TlGaSeTe (R3m) by rVV10 → theoretical density 6.266 g/cm³, average nearest-neighbor distance ⟨d_NN⟩ 2.719 Å, length of lattice vector a 4.201 Å, average of the 4 shortest interatomic distances from the Tl site 2.809 Å
KBa₂O₆I (R3̄) by revTPSS → m_h* (harmonic average over directions) 2.397 m_e, median of the energy distribution of optical transitions 9.613 eV
orthorhombic CaVO₃ by DFT (r2SCAN) → formation enthalpy -3.01 eV atom⁻¹
LaAgN (P4/nmm) by DFT (r2SCAN) → theoretical density 6.152 g/cm³, average nearest-neighbor distance ⟨d_NN⟩ 2.547 Å, length of lattice vector a 4.110 Å, lattice constant c 8.335 Å, average of the 4 shortest interatomic distances from the N site 2.349 Å